| formula | symmetry | case | measured | functional | remark | surface energy [J m⁻²] |
|---|---|---|---|---|---|---|
| zinc blende CdSe(110) | - | slab thickness = 10.9 Å | - | DFT-r2SCAN | - | 0.4 |
| B3AlN4(11-20) | #156 | slab thickness = 6.7 Å | - | SevenNet-l3i5 (machine-learned potential) | - | 0.5 |
| γ-TiAl(110) | - | slab thickness = 17.9 Å | - | PET-OMAD-S (machine-learned potential) | - | 1.8 |
| SrAgAs | P63/mmc | (11-20) surface, 8.9 Å film | - | PBE+D3(BJ) | doubtful: it includes the strain energy of another functional's geometry | 1.1 |
| B20 PtAl(001) | #198 | slab thickness = 4.9 Å | - | PET-OMat-S (machine-learned potential) | - | 1.3 |
| Zr2CS MAX phase | P63/mmc | (11-20) surface, 8.5 Å film | - | DFT-PBEsol | - | 2.5 |
| Mo5As4(110) | #87 | slab thickness = 6.8 Å | - | DFT-PBEsol | - | 1.3 |
| PdNiGeSi(100) | #31 | slab thickness = 5.2 Å | - | DFT-PBE | - | 1.2 |
| ScAlN2 | P4/mmm | (110) surface, 4.3 Å film | - | DFT-PBEsol | - | 1.2 |
| ZrSiSe | P4/nmm | (100) surface, 5.4 Å film | - | SCAN | doubtful: it includes the strain energy of another functional's geometry | 1.8 |
| molybdomenite (PbSeO3) | - | (001) surface, slab thickness = 12.8 Å | - | DFT-PBE | - | 0.1 |
| WN | P63mc | (11-20) surface, 8.7 Å film | - | DFT-PBEsol | - | 1.7 |
| NiAl5(001) | #10 | slab thickness = 12.9 Å | - | DFT-PBEsol | doubtful: the cells may differ in a second way, such as a distortion that only some of them made, so their differences needn't come from the stated change | 0.9 |
| CsCd4P3(11-20) | #166 | slab thickness = 10.9 Å | - | r2SCAN+D3(BJ)-ATM | - | 0.6 |
| PbSnS2 | R-3m | (10-10) surface, 4.8 Å film | - | LAK | doubtful: it includes the strain energy of another functional's geometry | 0.1 |
| fcc Ni(111) | - | slab thickness = 4.1 Å | Ni (Fm-3m): mean surface energy = 1.82 J/m² | MACE-MPA-0 (machine-learned potential) | - | 1.9 |